Computed values

| compound | system | functional | remark | transition level above valence band of GaAs (0/-1) [eV] |
|---|---|---|---|---|
| regular As-As bond + 2 F, near the Al2O3/GaAs(001) interface, As-terminated | 1.0 Å into the GaAs from interface 1, the upper As-terminated (001) face of GaAs against Al2O3 | HISS | one site in one model; a metastable level in HSE06; the passivant doesn't stay bonded at the defect; the defect moves or rebonds away from this site; the same calculation in HSE06 missed its lab check | 0.60 |